First-principles data

Pt2 Si1 (space group I4/mmm), suspended 0.77 nm diameter [001]-oriented nanowire, wire stoichiometry Pt12Si6, 18 atoms in the 1D unit cell
functional: PBEsol on rescaled r²SCAN geometries
remark: this method missed its lab check on elements' work functions; run without spin, though it may be magnetic
work function: 4.93 eV

Sr5Zr4O13 in the Ruddlesden-Popper structure, cell and ions fully relaxed at 0 GPa, Cmc2₁, Ruddlesden-Popper prototype axes ordered a ≤ b
functional: PBEsol
remark: not checked against measurements
mean Zr polar displacement along the a axis: 0.011 angstrom
mean Zr polar displacement along the b axis: 0.011 angstrom
average polar displacement of Zr along c: 0.000 angstrom

amorphous Ga-Zn oxide (Ga:Zn = 5:1), O atom (bonded to 3 Ga; 2.57 Å from the defect) at interstitial H (charge -1; as H on metal; nearest metals Ga at 1.5 Å, Ga at 2.5 Å, Ga at 2.8 Å, Ga at 2.9 Å and Ga at 2.9 Å)
functional: LAK on r²SCAN geometries
remark: such values missed their lab check; a learned potential made the glass; usually not the lowest form at this charge; includes a lasting rearrangement of the glass
¹⁷O QCC (C_Q): 5.59 MHz

gas-phase dissociative electron attachment e⁻ + LaEt2(OH) → LaEt(OH)⁻ + C2H5
functional: r²SCAN-D4//ωB97X-D3(BJ)
remark: not checked against measurements
thermochemical onset at 0 K: 1.92 eV